Calculated properties

r2SCAN+rVV10//rev-vdW-DF2 run on step in which adsorbed AlH(CH₃)₂Cl and adsorbed RuCl(CO)₃ react to give adsorbed Al(CH₃)₂Cl and adsorbed RuHCl(CO)₃ on Al-terminated RuAl(100) (remark: the same calculation in rev-vdW-DF2 missed its lab check; no saddle, as the path falls straight to the products) finished: energy of the highest point on the proposed path relative to the reactants adsorbed separately = 1.27 eV